{"formula": "Ba₃Hf₂S₇ (barium hafnium sulfide)", "sg": "I4/mmm", "case": "sheared by +3.6% between the [110] and [001] axes", "xc": "HSE", "theoretical energy band gap [eV]": 1.46}
{"formula": "Pd-Tl compound Pd₈Tl", "sg": "I4/mmm", "xc": "HSE", "theoretical energy band gap [eV]": 0.00}
{"formula": "scheelite-type SrMoO₄", "sg": "I4₁/a", "case": "at a pressure of 12 GPa", "xc": "DSH", "theoretical energy band gap [eV]": 6.71}
{"formula": "Al3BAs3Sb", "sg": "Amm2", "xc": "HSE", "theoretical energy band gap [eV]": 1.43}
{"formula": "NiAgB₂F₈", "sg": "P3̄m1", "xc": "r²SCAN", "theoretical energy band gap [eV]": 0.00}
{"formula": "Hf-Au compound Hf₅Au₃", "sg": "P4/mmm", "xc": "HSE", "theoretical energy band gap [eV]": 0.00}
{"formula": "BaSi2", "sg": "P4332", "case": "+1.2% biaxial strain in the (001) plane", "xc": "evGW@r2SCAN", "remark": "doubtful", "theoretical energy band gap [eV]": 0.29, "expt.": "unstrained BaSi2 (phase not stated): band gap = 1.3 eV (indirect, approximate)"}
{"formula": "In₅N₂Sb₃", "sg": "Imm2", "case": "uniaxial ε_[010] = +1.6%, ε_⊥ = 0", "xc": "MS1", "theoretical energy band gap [eV]": 0.00}
{"formula": "In₃Ga₂As₃Sb₂", "sg": "Imm2", "case": "uniaxial strain ∥ [010]: +1.5%", "xc": "AM05", "theoretical energy band gap [eV]": 0.00}
{"formula": "Bi₂Sb₄SeTe₈", "sg": "Cm", "case": "ε_biax = +1.2% in the (001) plane", "xc": "HSE06+D3", "theoretical energy band gap [eV]": 0.55}
{"formula": "B₄PAsSb₂", "sg": "Amm2", "case": "at a pressure of 1 GPa", "xc": "B3PW91", "theoretical energy band gap [eV]": 1.76}
{"formula": "Re-Pt-Cu compound Re₃Pt₁₂Cu", "sg": "P4/mmm", "case": "sheared by +4.5% between the [001] and [100] axes", "xc": "HSE", "theoretical energy band gap [eV]": 0.00}
{"formula": "Al₇PSb₆", "sg": "I4̄m2", "xc": "PBEsol+SOC", "theoretical energy band gap [eV]": 0.60}
{"formula": "In4SeS3", "sg": "Cm", "xc": "LDA", "theoretical energy band gap [eV]": 0.41}
{"formula": "Nb-Pt compound Nb₃Pt₂", "sg": "P6₃/mmc", "case": "in the Mo₃Pt₂ lattice", "xc": "vdW-DF-C09", "theoretical energy band gap [eV]": 0.00}
{"formula": "C₃H₆N₈", "sg": "P1̄", "case": "ε_biax = +2% in the (001) plane", "xc": "HISS", "theoretical energy band gap [eV]": 5.95}
{"formula": "Mn-Co compound Mn₃Co", "sg": "Immm", "xc": "PBEsol+DMFT", "theoretical energy band gap [eV]": 0.00}
{"formula": "C₇H₈N₄S", "sg": "P2₁", "case": "at a pressure of 1 GPa", "xc": "GW (G₀W₀@r2SCAN)", "theoretical energy band gap [eV]": 4.62}
{"formula": "Cs2KCrBrCl5", "sg": "I4mm", "xc": "DD-r2SCANH", "theoretical energy band gap [eV]": 5.20}
{"formula": "Zr3Pd2PtIn3", "sg": "P-62m", "xc": "HSE", "theoretical energy band gap [eV]": 0.00}
{"formula": "BaSrBi₄O₁₂ (barium strontium bismuth oxide)", "sg": "C2/m", "case": "ε_biax = +0.8% in the (001) plane", "xc": "HSE", "theoretical energy band gap [eV]": 2.70}
{"formula": "Mn-Fe-Co compound Mn₂Fe₅Co", "sg": "P4mm", "xc": "HSE", "theoretical energy band gap [eV]": 0.00}
{"formula": "Ru-Co-Ni compound RuCo₃Ni₂", "sg": "Amm2", "xc": "GGA-PBEsol", "theoretical energy band gap [eV]": 0.00}
{"formula": "WInO4", "sg": "P-3m1", "xc": "HSE", "theoretical energy band gap [eV]": 5.21}